Calculated properties

La₄PdPt₃Si₄ (lanthanum palladium platinum silicide) (P1) (C2 ordering) was studied in r2SCAN meta-GGA, where its lattice constant a equals 6.046 Å, its lattice constant b equals 6.049 Å, its lattice constant c equals 7.904 Å, its density equals 8.452 g/cm³ and its mean distance to the nearest neighbour equals 2.695 Å.
Within r²SCAN+rVV10, NiTa₂Cl₁₂ (nickel tantalum chloride) (P1̄) (under uniaxial strain of -1.2% in the [100] direction) is found to have a lattice constant a of 5.943 Å, a lattice constant b of 6.489 Å, a lattice constant c of 10.62 Å, a density of 4.037 g/cm³, a mean distance to the nearest neighbour of 2.334 Å and a shortest distance from Ta to its first shell of neighbours of 2.261 Å.
C₄H₂N₂S₄ (P2₁/c) (at 4.5 gigapascals) was studied in rVV10, where its lattice constant a equals 3.893 Å, its lattice constant b equals 11.22 Å, its lattice constant c equals 6.817 Å, its density equals 2.358 g/cm³, its mean distance to the nearest neighbour equals 1.363 Å and its mean distance from the S site to its first shell of neighbours equals 1.679 Å.
In₄Ga₃P₃As₄ (R3m) (at 3 gigapascals) was studied in HSE06 hybrid DFT, where its lattice constant a equals 4.072 Å, its lattice constant c equals 70.16 Å, its density equals 5.246 g/cm³, its mean distance to the nearest neighbour equals 2.455 Å, its shortest distance from As to its first shell of neighbours equals 2.421 Å and its longest distance from As to its first shell of neighbours equals 2.611 Å.
ScTe₄ (scandium telluride) (P4/mcc) was studied in r2SCAN meta-GGA, where its lattice constant a equals 6.432 Å, its lattice constant c equals 7.788 Å, its density equals 5.724 g/cm³ and its mean distance to the nearest neighbour equals 2.913 Å.
intermetallic Nb₅Ir₄Pd (P4/mmm) was studied in r2SCAN meta-GGA, where its lattice constant a equals 2.853 Å, its lattice constant c equals 19.59 Å, its density equals 13.96 g/cm³ and its mean distance to the nearest neighbour equals 2.792 Å.
Pb₁₀SSeTe₈ (C2/m) was studied in GGA-PBEsol, where its lattice constant a equals 31.94 Å, its lattice constant b equals 4.496 Å, its lattice constant c equals 9.005 Å, its density equals 8.310 g/cm³, its mean distance to the nearest neighbour equals 3.114 Å and its β of the conventional cell equals 98.11 °.
elemental nitrogen (R3̄c) (at 2 gigapascals) was studied in HSE06+D3 (remark: doubtful: the pseudopotential, basis or grid may have caused an error), where its lattice constant a equals 8.729 Å, its lattice constant c equals 12.04 Å, its density equals 1.405 g/cm³ and its change in volume equals -21.34 %. In experiments on N2 (cubic, Pa-3) at ambient pressure, the density is 1.03 g/cm³ (20 K).
Within r2SCAN meta-GGA, Nb5Te4 (I4/m) is found to have a lattice constant a of 10.37 Å, a lattice constant c of 3.705 Å, a density of 8.126 g/cm³, a mean distance to the nearest neighbour of 2.806 Å, a shortest distance from Nb to its first shell of neighbours of 2.788 Å and a longest distance from Nb to its first shell of neighbours of 3.018 Å. In experiments on it, a = 10.231, c = 3.719 Å (Ti5Te4 type).
Within r2SCAN meta-GGA, intermetallic CoIn₄ (Im3̄m) is found to have a lattice constant a of 6.126 Å, a density of 7.485 g/cm³ and a mean distance to the nearest neighbour of 2.653 Å.
C₄H₉PO₄S (Pc) was studied in HSE06+D3, where its lattice constant a equals 7.132 Å, its lattice constant b equals 5.167 Å, its lattice constant c equals 13.22 Å, its density equals 1.472 g/cm³, its mean distance to the nearest neighbour equals 1.245 Å and its β of the conventional cell equals 121.5 °.
CaRu₂BGe₂ (P4/mmm) was studied in r2SCAN meta-GGA, where its lattice constant a equals 4.147 Å, its lattice constant c equals 5.507 Å, its density equals 6.982 g/cm³ and its mean distance to the nearest neighbour equals 2.326 Å.
Ge₄SSe₂Te (P2/m) (at 1.5 gigapascals) was studied in r2SCAN meta-GGA, where its lattice constant a equals 6.867 Å, its lattice constant b equals 3.974 Å, its lattice constant c equals 6.886 Å, its density equals 5.703 g/cm³, its mean distance to the nearest neighbour equals 2.777 Å and its shortest distance from S to its first shell of neighbours equals 2.760 Å.
VGe2 (P6222) was studied in r2SCAN meta-GGA, where its lattice constant a equals 4.777 Å, its lattice constant c equals 6.563 Å, its density equals 7.536 g/cm³, its mean distance to the nearest neighbour equals 2.584 Å, its shortest distance from Ge to its first shell of neighbours equals 2.582 Å and its longest distance from Ge to its first shell of neighbours equals 2.765 Å. Measurements on it find a = 4.806, c = 6.634 Å (C40 (CrSi2 type), metastable, synthesized at high pressure, X-ray powder diffraction).
mu-Ta₇Co₆ ((0001) in-plane biaxial strain of -0.5%) was studied in r2SCAN meta-GGA, where its lattice constant a equals 4.910 Å, its lattice constant c equals 26.13 Å, its density equals 14.79 g/cm³, its mean distance to the nearest neighbour equals 2.537 Å, its shortest distance from Co to its first shell of neighbours equals 2.399 Å and its longest distance from Co to its first shell of neighbours equals 2.995 Å.
Within r2SCAN meta-GGA, V10Ru (C2/m) is found to have a lattice constant a of 12.22 Å, a lattice constant b of 4.239 Å, a lattice constant c of 6.446 Å, a density of 6.984 g/cm³, a mean distance to the nearest neighbour of 2.530 Å and a β of the conventional cell of 119.6 °.
NiPdAuZn3 (I4/mmm) (+0.75% biaxial strain in the (110) plane) was studied in r2SCAN meta-GGA, where its lattice constant a equals 3.960 Å, its lattice constant c equals 21.09 Å, its density equals 11.21 g/cm³, its mean distance to the nearest neighbour equals 2.600 Å, its shortest distance from Zn to its first shell of neighbours equals 2.494 Å and its longest distance from Zn to its first shell of neighbours equals 3.033 Å.
Within r2SCAN meta-GGA, intermetallic RuAgCu₂ (P2/m) ((001) in-plane biaxial strain of +1.2%) is found to have a lattice constant a of 4.759 Å, a lattice constant b of 2.576 Å, a lattice constant c of 4.902 Å, a density of 10.09 g/cm³, a mean distance to the nearest neighbour of 2.576 Å and a shortest distance from Cu to its first shell of neighbours of 2.576 Å.
Ga2Al4N3As3 (P3m1) (+1.6% uniaxial strain along [1-100]) was studied in GGA-PBEsol, where its lattice constant a equals 3.582 Å, its lattice constant c equals 17.79 Å, its density equals 4.368 g/cm³, its mean distance to the nearest neighbour equals 2.081 Å, its shortest distance from As to its first shell of neighbours equals 2.327 Å and its longest distance from As to its first shell of neighbours equals 2.466 Å.
HfZrTiO6 (P3m1) was studied in r2SCAN meta-GGA, where its lattice constant a equals 3.541 Å, its lattice constant c equals 8.538 Å, its density equals 7.407 g/cm³ and its mean distance to the nearest neighbour equals 2.113 Å.
intermetallic VCo (Pm3̄m) (under uniaxial strain of +1.5% in the [111] direction) was studied in GGA-PBEsol, where its lattice constant a equals 2.863 Å, its density equals 7.779 g/cm³, its mean distance to the nearest neighbour equals 2.468 Å, its shortest distance from V to its first shell of neighbours equals 2.468 Å, its longest distance from V to its first shell of neighbours equals 2.511 Å and its mean transverse strain equals -0.447 %.
Au₄In₄TeSe₇ (Pm) was studied in GGA-PBEsol, where its lattice constant a equals 7.793 Å, its lattice constant b equals 8.248 Å, its lattice constant c equals 7.914 Å, its density equals 7.041 g/cm³, its mean distance to the nearest neighbour equals 2.487 Å and its β of the conventional cell equals 116.7 °.
Within HSE06 hybrid DFT, Rb₂LiAuH₆ (rubidium lithium gold hydride) (I4/mmm) is found to have a lattice constant a of 5.738 Å, a lattice constant c of 10.02 Å, a density of 3.833 g/cm³, a mean distance to the nearest neighbour of 1.941 Å, a shortest distance from H to its first shell of neighbours of 1.633 Å and a longest distance from H to its first shell of neighbours of 1.776 Å.
Within r²SCAN+rVV10, GeSiC (P3̄m1) ((0001) in-plane biaxial strain of -1.2%) is found to have a lattice constant a of 3.010 Å, a lattice constant c of 11.04 Å, a density of 4.322 g/cm³, a mean distance to the nearest neighbour of 1.901 Å, a shortest distance from C to its first shell of neighbours of 1.846 Å and a longest distance from C to its first shell of neighbours of 2.010 Å.